Relaxed structures from a DFT study of the etch step (*Ge)3GeBr + Br2(g) → (*Ge)2GeBr2 + *GeBr (Br2 breaking the Ge-Ge back bond) on Ge(111), with one H on each top Ge atom

They can include metastable forms and reference structures, such as a clean host or a free molecule. Learned potentials proposed many of the starting structures, and made any amorphous part.

A slab (BrGe54H17), relaxed in r2SCAN+rVV10 with the first 27 atoms held:
72
Lattice="11.9997 0 0 -5.9999 10.3921 0 0 0 25" pbc="T T F"
H 0 0 6
H 4 0 6
H 8 0 6
H -2 3.464 6
H 2 3.464 6
H 6 3.464 6
H -4 6.928 6
H 0 6.928 6
H 4 6.928 6
Ge 0 0 7.541
Ge 4 0 7.541
Ge 8 0 7.541
Ge -2 3.464 7.541
Ge 2 3.464 7.541
Ge 6 3.464 7.541
Ge -4 6.928 7.541
Ge 0 6.928 7.541
Ge 4 6.928 7.541
Ge 0 2.309 8.358
Ge 4 2.309 8.358
Ge 8 2.309 8.358
Ge -2 5.773 8.358
Ge 2 5.773 8.358
Ge 6 5.773 8.358
Ge -4 9.237 8.358
Ge 0 9.237 8.358
Ge 4 9.237 8.358
Ge 0.002 2.308 10.795
Ge 4.002 2.304 10.793
Ge 8.002 2.308 10.795
Ge -1.998 5.771 10.795
Ge 2.001 5.771 10.794
Ge 6.004 5.771 10.794
Ge -3.994 9.239 10.792
Ge -0.002 9.239 10.793
Ge 4.002 9.238 10.794
Ge 2.003 1.153 11.615
Ge 6.004 1.153 11.614
Ge 10.003 1.153 11.614
Ge 0.004 4.616 11.614
Ge 4.004 4.614 11.604
Ge 8.004 4.616 11.614
Ge -1.996 8.079 11.614
Ge 2.001 8.082 11.605
Ge 6.007 8.082 11.604
Ge 4.006 4.589 14.047
Ge 1.981 8.094 14.048
Ge 6.028 8.093 14.047
Ge 2.004 1.152 14.056
Ge 6.005 1.152 14.054
Ge 10.005 1.151 14.055
Ge 0.006 4.616 14.054
Ge 8.005 4.615 14.055
Ge -1.995 8.079 14.054
Ge 0.005 0.002 14.846
Ge 8.006 0.002 14.845
Ge -1.993 3.46 14.837
Ge 2.002 3.459 14.845
Ge 6.012 3.458 14.845
Ge -3.989 6.92 14.844
Ge 0.001 6.921 14.845
Ge 4.006 6.925 14.752
Ge -1.994 10.388 14.836
H -1.99 3.459 16.378
H 2.01 3.457 16.385
H 6.008 3.454 16.384
H -3.987 6.925 16.384
H 0.005 6.925 16.384
H -5.989 10.387 16.385
H -1.99 10.386 16.377
H 2.004 10.388 16.384
Br 4.01 6.921 17.108

A slab (Br3Ge54H17), relaxed in r2SCAN+rVV10 with the first 27 atoms held:
74
Lattice="11.9997 0 0 -5.9999 10.3921 0 0 0 25" pbc="T T F"
H 0 0 6
H 4 0 6
H 8 0 6
H -2 3.464 6
H 2 3.464 6
H 6 3.464 6
H -4 6.928 6
H 0 6.928 6
H 4 6.928 6
Ge 0 0 7.541
Ge 4 0 7.541
Ge 8 0 7.541
Ge -2 3.464 7.541
Ge 2 3.464 7.541
Ge 6 3.464 7.541
Ge -4 6.928 7.541
Ge 0 6.928 7.541
Ge 4 6.928 7.541
Ge 0 2.309 8.358
Ge 4 2.309 8.358
Ge 8 2.309 8.358
Ge -2 5.773 8.358
Ge 2 5.773 8.358
Ge 6 5.773 8.358
Ge -4 9.237 8.358
Ge 0 9.237 8.358
Ge 4 9.237 8.358
Ge 0.002 2.31 10.792
Ge 7.997 2.312 10.791
Ge 3.998 2.463 10.782
Ge 2.133 5.702 10.808
Ge 5.871 5.707 10.809
Ge -1.998 5.75 10.785
Ge -4.007 9.229 10.795
Ge 0.014 9.23 10.796
Ge 4.001 9.248 10.808
Ge 2.053 1.179 11.505
Ge 5.949 1.181 11.505
Ge 10 1.165 11.615
Ge 0.052 4.64 11.551
Ge 7.954 4.642 11.551
Ge 2.026 8.03 11.595
Ge 5.982 8.033 11.595
Ge -1.995 8.06 11.566
Ge 4.004 4.617 12.063
Ge 2.044 1.118 13.912
Ge 5.963 1.12 13.912
Ge 0.012 4.65 13.984
Ge 7.998 4.649 13.984
Ge -1.996 8.059 13.995
Ge 10.003 1.167 14.057
Ge 1.914 8.125 14.058
Ge 6.096 8.124 14.059
Ge 0.069 0.059 14.783
Ge 7.937 0.06 14.781
Ge -1.993 3.495 14.802
Ge -1.995 10.351 14.783
Ge -3.964 6.912 14.87
Ge -0.025 6.914 14.87
Ge 1.719 3.253 15.016
Ge 6.295 3.251 15.018
Ge 4.004 7.665 15.264
Ge 4.007 3.698 15.724
H 0.255 0.14 16.301
H 7.753 0.138 16.299
H -1.993 3.537 16.342
H -1.994 10.304 16.314
H 1.154 2.921 16.415
H 6.864 2.916 16.415
H -3.942 6.904 16.409
H -0.043 6.905 16.408
Br 4.002 5.818 16.946
Br 4.004 9.019 17.228
Br 4.008 2.459 17.753

A slab (Br3Ge54H17), relaxed in r2SCAN+rVV10 with the first 27 atoms held:
74
Lattice="11.9997 0 0 -5.9999 10.3921 0 0 0 27.5" pbc="T T F"
H 0 0 6
H 4 0 6
H 8 0 6
H -2 3.464 6
H 2 3.464 6
H 6 3.464 6
H -4 6.928 6
H 0 6.928 6
H 4 6.928 6
Ge 0 0 7.541
Ge 4 0 7.541
Ge 8 0 7.541
Ge -2 3.464 7.541
Ge 2 3.464 7.541
Ge 6 3.464 7.541
Ge -4 6.928 7.541
Ge 0 6.928 7.541
Ge 4 6.928 7.541
Ge 0 2.309 8.358
Ge 4 2.309 8.358
Ge 8 2.309 8.358
Ge -2 5.773 8.358
Ge 2 5.773 8.358
Ge 6 5.773 8.358
Ge -4 9.237 8.358
Ge 0 9.237 8.358
Ge 4 9.237 8.358
Ge 0.003 2.308 10.795
Ge 4 2.308 10.796
Ge 8.005 2.313 10.796
Ge -2.001 5.767 10.796
Ge 2.003 5.767 10.794
Ge 6.008 5.768 10.803
Ge -3.999 9.237 10.796
Ge -0.007 9.241 10.778
Ge 4.006 9.238 10.794
Ge 2.002 1.153 11.618
Ge 6.005 1.151 11.595
Ge 10.005 1.153 11.613
Ge 0.004 4.615 11.613
Ge 4.006 4.619 11.626
Ge 8.005 4.615 11.643
Ge -1.995 8.079 11.595
Ge 1.995 8.085 11.574
Ge 6.003 8.077 11.625
Ge 6.006 1.144 14.024
Ge -1.988 8.082 14.025
Ge 1.964 8.103 14.005
Ge 2.01 1.149 14.059
Ge 10.008 1.151 14.052
Ge 0.007 4.614 14.052
Ge 4.013 4.577 14.083
Ge 8.011 4.612 14.096
Ge 6.042 8.092 14.083
Ge 3.981 6.939 14.722
Ge 8.004 0.002 14.828
Ge 0 6.923 14.828
Ge -1.984 10.383 14.825
Ge 0.007 0.008 14.856
Ge 6.021 3.427 14.857
Ge -1.979 3.452 14.852
Ge 1.996 3.454 14.856
Ge -3.957 6.928 14.857
H 0.011 0.014 16.395
H 6 3.325 16.386
H -1.944 3.432 16.389
H 1.993 3.447 16.395
H 0.009 6.947 16.366
H -3.879 6.997 16.386
H -1.969 10.374 16.365
H 1.988 10.375 16.366
Br 3.652 7.129 17.1
Br 6.022 5.76 18.008
Br 8.014 4.609 18.525

A slab (Br3Ge54H17), relaxed in r2SCAN+rVV10 with the first 27 atoms held:
74
Lattice="11.9997 0 0 -5.9999 10.3921 0 0 0 27.5" pbc="T T F"
H 0 0 6
H 4 0 6
H 8 0 6
H -2 3.464 6
H 2 3.464 6
H 6 3.464 6
H -4 6.928 6
H 0 6.928 6
H 4 6.928 6
Ge 0 0 7.541
Ge 4 0 7.541
Ge 8 0 7.541
Ge -2 3.464 7.541
Ge 2 3.464 7.541
Ge 6 3.464 7.541
Ge -4 6.928 7.541
Ge 0 6.928 7.541
Ge 4 6.928 7.541
Ge 0 2.309 8.358
Ge 4 2.309 8.358
Ge 8 2.309 8.358
Ge -2 5.773 8.358
Ge 2 5.773 8.358
Ge 6 5.773 8.358
Ge -4 9.237 8.358
Ge 0 9.237 8.358
Ge 4 9.237 8.358
Ge 0.003 2.302 10.797
Ge 4.003 2.302 10.797
Ge 7.999 2.305 10.796
Ge -2.003 5.773 10.788
Ge 2.005 5.773 10.796
Ge 6.004 5.773 10.794
Ge -3.996 9.237 10.792
Ge -0.003 9.242 10.794
Ge 4.001 9.238 10.795
Ge 2.005 1.15 11.625
Ge 6.002 1.154 11.631
Ge 10.001 1.152 11.619
Ge 0.002 4.616 11.597
Ge 4.007 4.612 11.611
Ge 8.004 4.615 11.607
Ge -1.997 8.078 11.605
Ge 1.999 8.084 11.607
Ge 6.004 8.083 11.61
Ge -0.032 4.636 14.037
Ge 7.997 4.617 14.042
Ge -2.002 8.083 14.039
Ge 1.981 8.095 14.049
Ge 2.008 1.133 14.074
Ge 10.002 1.148 14.059
Ge 6.002 1.151 14.077
Ge 4.023 4.595 14.06
Ge 6.027 8.092 14.054
Ge 1.982 3.471 14.769
Ge 9.991 3.459 14.835
Ge -3.987 6.918 14.84
Ge -0.007 6.933 14.841
Ge 4.002 6.93 14.766
Ge 8.006 0 14.857
Ge 11.999 0 14.859
Ge 6.024 3.457 14.868
Ge -1.988 10.373 14.86
H -1.998 3.472 16.375
H 1.905 3.531 16.361
H 6.077 3.483 16.401
H -3.978 6.919 16.379
H -0.01 6.923 16.379
H -1.973 10.297 16.393
H -5.996 10.384 16.397
H 2.011 10.38 16.395
Br 3.999 6.923 17.115
Br 3.311 2.671 17.551
Br 4.947 1.676 18.959

A slab (Br3Ge54H17), relaxed in r2SCAN+rVV10 with the first 27 atoms held:
74
Lattice="11.9997 0 0 -5.9999 10.3921 0 0 0 27.5" pbc="T T F"
H 0 0 6
H 4 0 6
H 8 0 6
H -2 3.464 6
H 2 3.464 6
H 6 3.464 6
H -4 6.928 6
H 0 6.928 6
H 4 6.928 6
Ge 0 0 7.541
Ge 4 0 7.541
Ge 8 0 7.541
Ge -2 3.464 7.541
Ge 2 3.464 7.541
Ge 6 3.464 7.541
Ge -4 6.928 7.541
Ge 0 6.928 7.541
Ge 4 6.928 7.541
Ge 0 2.309 8.358
Ge 4 2.309 8.358
Ge 8 2.309 8.358
Ge -2 5.773 8.358
Ge 2 5.773 8.358
Ge 6 5.773 8.358
Ge -4 9.237 8.358
Ge 0 9.237 8.358
Ge 4 9.237 8.358
Ge 0.001 2.31 10.795
Ge 3.997 2.304 10.794
Ge 8.008 2.311 10.788
Ge -1.996 5.77 10.795
Ge 2 5.771 10.795
Ge 6.003 5.774 10.795
Ge -3.996 9.237 10.797
Ge -0.004 9.233 10.794
Ge 4.004 9.235 10.795
Ge 1.999 1.152 11.623
Ge 6.007 1.154 11.593
Ge 10.004 1.152 11.607
Ge 0.005 4.617 11.62
Ge 4.004 4.614 11.605
Ge 8.004 4.616 11.607
Ge -1.999 8.076 11.623
Ge 2.002 8.082 11.605
Ge 6.007 8.082 11.619
Ge 6.044 1.174 14.031
Ge 10.012 1.154 14.042
Ge 4.005 4.59 14.046
Ge 8.011 4.62 14.042
Ge 1.984 8.091 14.047
Ge 1.986 1.159 14.072
Ge 0.005 4.616 14.062
Ge -1.997 8.062 14.071
Ge 6.028 8.092 14.067
Ge 4.028 0.011 14.755
Ge 8.021 0.001 14.84
Ge -1.996 3.458 14.835
Ge 6.018 3.47 14.84
Ge 4.003 6.922 14.764
Ge 11.991 0 14.866
Ge 2.004 3.465 14.858
Ge 0.009 6.92 14.858
Ge 8.004 6.909 14.866
H 4.143 0.076 16.341
H 8.007 0.008 16.379
H 11.938 0.016 16.4
H 2.015 3.462 16.396
H 6.02 3.45 16.379
H 9.998 3.452 16.375
H 7.992 6.85 16.399
H 0.015 6.927 16.396
Br 3.978 6.902 17.111
Br -3.264 9.641 17.58
Br -4.846 8.712 19.083

A slab (Br3Ge54H17), relaxed in r2SCAN+rVV10 with the first 27 atoms held:
74
Lattice="11.9997 0 0 -5.9999 10.3921 0 0 0 27.5" pbc="T T F"
H 0 0 6
H 4 0 6
H 8 0 6
H -2 3.464 6
H 2 3.464 6
H 6 3.464 6
H -4 6.928 6
H 0 6.928 6
H 4 6.928 6
Ge 0 0 7.541
Ge 4 0 7.541
Ge 8 0 7.541
Ge -2 3.464 7.541
Ge 2 3.464 7.541
Ge 6 3.464 7.541
Ge -4 6.928 7.541
Ge 0 6.928 7.541
Ge 4 6.928 7.541
Ge 0 2.309 8.358
Ge 4 2.309 8.358
Ge 8 2.309 8.358
Ge -2 5.773 8.358
Ge 2 5.773 8.358
Ge 6 5.773 8.358
Ge -4 9.237 8.358
Ge 0 9.237 8.358
Ge 4 9.237 8.358
Ge 0 2.313 10.796
Ge 4.004 2.309 10.796
Ge 8.001 2.307 10.794
Ge -1.994 5.767 10.796
Ge 1.997 5.769 10.802
Ge 6.002 5.767 10.794
Ge -3.988 9.242 10.778
Ge 0.003 9.238 10.796
Ge 3.998 9.238 10.794
Ge 2.002 1.152 11.596
Ge 6.005 1.153 11.617
Ge 10.002 1.152 11.612
Ge 0.002 4.615 11.641
Ge 4.001 4.62 11.626
Ge 8.003 4.615 11.612
Ge -1.998 8.079 11.595
Ge 2.004 8.077 11.626
Ge 6.012 8.086 11.573
Ge 2.002 1.144 14.026
Ge -2.003 8.082 14.025
Ge 6.044 8.101 14.004
Ge 5.999 1.148 14.057
Ge 10.002 1.149 14.051
Ge 0.001 4.613 14.093
Ge 3.999 4.576 14.083
Ge 8.003 4.612 14.051
Ge 1.967 8.093 14.082
Ge 4.03 6.938 14.723
Ge 0.007 0 14.828
Ge 9.995 3.452 14.847
Ge -3.988 6.921 14.827
Ge -2.004 10.383 14.825
Ge 8.004 0.008 14.855
Ge 1.992 3.428 14.858
Ge 6.018 3.452 14.855
Ge -0.03 6.928 14.856
H 8.005 0.014 16.394
H 2.014 3.331 16.387
H 6.026 3.445 16.394
H 9.967 3.433 16.385
H -3.993 6.945 16.365
H -0.102 6.991 16.385
H -5.973 10.372 16.366
H -2.012 10.374 16.365
Br 4.362 7.128 17.097
Br 1.995 5.764 18.032
Br 0.008 4.62 18.574

A slab (Br3Ge54H17), relaxed in r2SCAN+rVV10 with the first 27 atoms held:
74
Lattice="11.9997 0 0 -5.9999 10.3921 0 0 0 27.5" pbc="T T F"
H 0 0 6
H 4 0 6
H 8 0 6
H -2 3.464 6
H 2 3.464 6
H 6 3.464 6
H -4 6.928 6
H 0 6.928 6
H 4 6.928 6
Ge 0 0 7.541
Ge 4 0 7.541
Ge 8 0 7.541
Ge -2 3.464 7.541
Ge 2 3.464 7.541
Ge 6 3.464 7.541
Ge -4 6.928 7.541
Ge 0 6.928 7.541
Ge 4 6.928 7.541
Ge 0 2.309 8.358
Ge 4 2.309 8.358
Ge 8 2.309 8.358
Ge -2 5.773 8.358
Ge 2 5.773 8.358
Ge 6 5.773 8.358
Ge -4 9.237 8.358
Ge 0 9.237 8.358
Ge 4 9.237 8.358
Ge 0.022 2.299 10.81
Ge 4.016 2.301 10.769
Ge 8.006 2.3 10.79
Ge -1.959 5.753 10.832
Ge 2.012 5.76 10.808
Ge 5.997 5.776 10.787
Ge -3.995 9.24 10.789
Ge 0.002 9.243 10.786
Ge 3.997 9.244 10.787
Ge 2.033 1.162 11.623
Ge 6.01 1.152 11.622
Ge 10.011 1.158 11.614
Ge 4.002 4.591 11.624
Ge 7.993 4.622 11.572
Ge -2.002 8.085 11.593
Ge 1.999 8.078 11.59
Ge 5.998 8.085 11.594
Ge 0.056 4.582 11.744
Ge 10.027 1.181 14.05
Ge 2.14 1.45 14.038
Ge 7.868 4.666 13.983
Ge 1.978 8.075 14.019
Ge 5.981 8.117 14.023
Ge -2.082 8.163 14.012
Ge 6.063 1.114 14.064
Ge 3.819 4.331 14.059
Ge -0.133 4.717 14.278
Ge 3.93 6.791 14.742
Ge 0.107 0.123 14.791
Ge 3.994 0.077 14.827
Ge 5.944 3.422 14.829
Ge 9.803 3.488 14.83
Ge 7.955 6.953 14.822
Ge 2.068 10.363 14.845
Ge -0.078 7.088 14.87
H 0.087 0.028 16.33
H 4.007 0.009 16.364
H 9.681 3.417 16.361
H 6.047 3.456 16.362
Ge 0.781 3.667 16.371
H 7.985 6.924 16.359
H -0.045 7.248 16.393
H 2.054 10.35 16.382
H 0.197 2.263 16.57
Br 4.008 7.08 17.071
Br 2.959 3.452 17.185
Br -0.249 4.897 18.072
